DFT results

rev-vdW-DF2 run on (101) surface of α-cristobalite SiO2 with 4.9 Q³ silanols/nm², band of the O-H stretch of OH bonded to Hf and Si (one mode per cell) at the reacting site before the step O-Hf(NEtMe)(OH)2* + H2O → O-Hf(OH)3* + HNEtMe (earlier: Hf(NEtMe)4 binds at O-H and loses NEtMe as HNEtMe, then H2O replaces the grafted group's NEtMe with OH, releasing HNEtMe (twice)), A_cell = 1.6 nm² (remark: not checked against measurements) finished: IR intensity per cell with the field normal to the surface = 10 km/mol
DFT-PBEsol run on otherwise clean Si(001)-(2×1) surface, band of the rock of SiH2 bonded to two Ge (one mode per cell) at the reacting site before the step SiH2* → SiH* + H* (bridging neighbouring atoms of two dimers in one row (Ge and Ge)), A_cell = 2.4 nm² (remark: not checked against measurements) finished: IR intensity per cell with the field normal to the surface = 0.5 km/mol
rev-vdW-DF2 run on amorphous Si3N4 with 4.3 NH2/nm² and 4.3 NH/nm², band of the scissor of NH2 bonded to Si (mixed with the scissor of NH2 bonded to Hf and Si; 3 modes per cell) at the reacting site after the step N-H* + HfCl4 → N-HfCl3* + HCl, A_cell = 1.2 nm² (remark: not checked against measurements; one small patch, and a learned potential made the glass; the product may have lower forms) finished: IR intensity per cell with the field normal to the surface = 39 km/mol
DFT-PBEsol run on amorphous InGaZnO4 with 6.9 OH per nm², band of the O-H stretch of weakly hydrogen-bonded OH bonded to two Zn (one mode per cell) at the reacting site before the step O-H* + O-MoO2Cl* → (O)2MoO2* + HCl (earlier: MoO2Cl2 binds at O-H and loses Cl as HCl), 1.2 nm² cell (remark: not checked against measurements; one small patch, and a learned potential made the glass) finished: IR intensity per cell with the field normal to the surface = 33 km/mol
r²SCAN+rVV10 run on iridium(111) carrying a quarter monolayer of oxygen in fcc hollows, (2×2), band of the C-C stretch of CH bonded to two C and Ru (mixed with the bend of CH bonded to two C and Ru; C-C stretch of CH2 bonded to two C; the 3rd highest in wavenumber of 4 such; one mode per cell) at the reacting site after the step Ru(EtCp)2 → C14H17Ru* + H* (Ru(EtCp)2 dissociates at a C-H bond of an ethyl's CH3), A_cell = 1.0 nm² (remark: not checked against measurements; the product may have lower forms) finished: IR intensity per cell with the field normal to the surface = 0.1 km/mol
DFT-PBEsol run on Mo(110) (clean), band of the in-plane vibration of H bonded to three Mo (mixed with the up-and-down vibration of H bonded to three Mo; the higher in wavenumber of 2 such; one mode per cell) at the reacting site after the step H2O → OH* + H* (H2O dissociates at a bond to H), A_cell = 1.1 nm² (remark: not checked against measurements; the product may have lower forms) finished: IR intensity per cell with the field normal to the surface = 0.2 km/mol
r²SCAN+rVV10 run on hydroxylated m-HfO2(-111) (2.3 terminal OH and 2.3 μ-OH per nm²), band of the C-H stretch of CH2 bonded to Al and C (the lower in wavenumber of 2 such; one mode per cell) at the reacting site after the step O-H* + AlEt3 → O-AlEt2* + C2H6, A_cell = 1.3 nm² (remark: not checked against measurements; the product may have lower forms) finished: IR intensity per cell with the field normal to the surface = 17 km/mol
DFT-PBEsol run on Ru(0001), with a quarter layer of O in hcp hollows (2×2), band of the Ru-O stretch of O bonded to three Ru and Si (one mode per cell) at the reacting site after the step SiMe3(NMe2) → SiMe3* + NMe2*, 1.0 nm² cell (remark: not checked against measurements; the product may have lower forms) finished: IR intensity per cell with the field normal to the surface = 0.0 km/mol
rev-vdW-DF2 run on bare InAs(110), band of the rock of CH3 bonded to Si (mixed with the antisymmetric Si-C stretch of CH3 bonded to Si; the 2nd highest in wavenumber of 3 such; 2 modes per cell) at the reacting site after the step SiMe3(NMe2) → SiMe3* + NMe2*, 1.6 nm² cell (remark: not checked against measurements; the product may have lower forms) finished: IR intensity per cell with the field normal to the surface = 1.2 km/mol
DFT-PBEsol run on OH-functionalized 4H-SiC(0001) with one group per top-layer Si atom, band of the O-H stretch of weakly hydrogen-bonded OH bonded to Si (3 modes per cell) at the reacting site after the step O-H* + HfCl4 → O-HfCl3* + HCl, A_cell = 1.0 nm² (remark: not checked against measurements; an idealized termination; the product may have lower forms) finished: IR intensity per cell with the field normal to the surface = 32 km/mol
rev-vdW-DF2 run on hydroxylated α-Al2O3(0001) slab bearing 15.3 bridging OH per square nanometer of surface, band of the bend of OH bonded to two Al (the 3rd highest in wavenumber of 3 such; one mode per cell) at the reacting site before the step O-H* + HfBr4 → O-HfBr3* + HBr, A_cell = 1.4 nm² (remark: not checked against measurements; less sure, as it couples to atoms that were held) finished: IR intensity per cell with the field normal to the surface = 2.9 km/mol
r²SCAN+rVV10 run on bare Al(111), band of the Ru-C stretch of C bonded to O and Ru (mixed with the skeletal bend at C bonded to three C and Ru; skeletal bend at Ru bonded to three Al and six C; one mode per cell) at the reacting site after the step Ru(dmbd)(CO)3 → Ru(dmbd)(CO)2* + CO* (dmbd = 2,3-dimethylbutadiene), 1.1 nm² cell (remark: not checked against measurements; the product may have lower forms) finished: IR intensity per cell with the field normal to the surface = 1.9 km/mol